With r2SCAN+rVV10 with HSE06 band edges, we obtain for Pm-3m K3OI(100) on F-43m BP(100) an E_v(K3OI) - E_v(BP) of 0.353 eV and an E_c(K3OI) - E_c(BP) of 0.758 eV.

With r2SCAN+rVV10 with HSE06 band edges, we obtain for the NaYS2 (0001) [R-3m]/Mg3Sb2 (0001) [P-3m1] heterojunction an E_v(NaYS2) - E_v(Mg3Sb2) of -3.07 eV and an E_c(NaYS2) - E_c(Mg3Sb2) of -0.404 eV.

Calculations on Pm-3m SrZrO3(100) on P41212 TeO2(101) with r2SCAN+rVV10 with HSE06 band edges yield an E_v(SrZrO3) - E_v(TeO2) of 0.0521 eV and an E_c(SrZrO3) - E_c(TeO2) of 0.776 eV.

With r2SCAN+rVV10 with HSE06 band edges, we obtain for the SrF2 (111) [Fm-3m]/HfO2 (101) [P42/nmc] heterojunction an E_v(SrF2) - E_v(HfO2) of -2.36 eV and an E_c(SrF2) - E_c(HfO2) of 0.405 eV.

Calculations on the SnSe (010) [Cmcm]/BaZrO3 (100) [Pm-3m] heterojunction with r2SCAN+rVV10 with HSE06 band edges yield an E_v(SnSe) - E_v(BaZrO3) of 2.41 eV and an E_c(SnSe) - E_c(BaZrO3) of -1.78 eV.

With r2SCAN+rVV10 with HSE06 band edges, we obtain for I-42d SiO2(110) on I4/mmm Sm2O2Te(101) (remark: 4f levels left out) an E_v(SiO2) - E_v(Sm2O2Te) of -4.24 eV and an E_c(SiO2) - E_c(Sm2O2Te) of 1.56 eV.

With r2SCAN+rVV10 with HSE06 band edges, we obtain for I4/mmm Ca4As2O(001) on R-3m Ca2AsI(0001), fit 2 an E_v(Ca4As2O) - E_v(Ca2AsI) of 1.39 eV and an E_c(Ca4As2O) - E_c(Ca2AsI) of 1.14 eV.

With r2SCAN+rVV10 with HSE06 band edges, we obtain for the Tl2PtCl6 (111) [Fm-3m]/SiO2 (001) [P41212] heterojunction, coincidence cell 3 an E_v(Tl2PtCl6) - E_v(SiO2) of 1.25 eV and an E_c(Tl2PtCl6) - E_c(SiO2) of -3.74 eV.

With r2SCAN+rVV10 with HSE06 band edges, we obtain for the Sr3Ti2O7 (001) [I4/mmm]/FeAs2 (010) [Pnnm] heterojunction an E_v(Sr3Ti2O7) - E_v(FeAs2) of 0.165 eV and an E_c(Sr3Ti2O7) - E_c(FeAs2) of 2.29 eV.

Calculations on the MgAl2Se4 (0001) [R-3m]/RuSi (100) [P213] heterojunction with r2SCAN+rVV10 with HSE06 band edges yield an E_v(MgAl2Se4) - E_v(RuSi) of -1.04 eV and an E_c(MgAl2Se4) - E_c(RuSi) of 0.219 eV.

With r2SCAN+rVV10 with HSE06 band edges, we obtain for the AgInS2 (101) [I-42d]/ZrSiO4 (100) [I41/amd] heterojunction an E_v(AgInS2) - E_v(ZrSiO4) of 2.95 eV and an E_c(AgInS2) - E_c(ZrSiO4) of -2.08 eV.

Calculations on the BaSb2O6 (10-11) [P-31m]/BiVO4 (010) [Pbcn] heterojunction with r2SCAN+rVV10 with HSE06 band edges yield an E_v(BaSb2O6) - E_v(BiVO4) of -0.860 eV and an E_c(BaSb2O6) - E_c(BiVO4) of 0.456 eV.

Calculations on P-3m1 La2O3(0001) on P63/mmc MoSe2(0001) with r2SCAN+rVV10 with HSE06 band edges yield an E_v(La2O3) - E_v(MoSe2) of -1.32 eV and an E_c(La2O3) - E_c(MoSe2) of 2.55 eV.

With r2SCAN+rVV10 with HSE06 band edges, we obtain for F-43m InP(110) on I-43d Bi4Si3O12(110) an E_v(InP) - E_v(Bi4Si3O12) of 1.69 eV and an E_c(InP) - E_c(Bi4Si3O12) of -1.76 eV.

Calculations on I41/a ZrGeO4(001) on Pnna GeAsSe(001) with r2SCAN+rVV10 with HSE06 band edges yield an E_v(ZrGeO4) - E_v(GeAsSe) of -2.05 eV and an E_c(ZrGeO4) - E_c(GeAsSe) of 1.50 eV.

With r2SCAN+rVV10 with HSE06 band edges, we obtain for the MnTe (10-12) [P63/mmc]/Cu2MgSiS4 (110) [Pmn21] heterojunction an E_v(MnTe) - E_v(Cu2MgSiS4) of 0.963 eV and an E_c(MnTe) - E_c(Cu2MgSiS4) of -1.08 eV.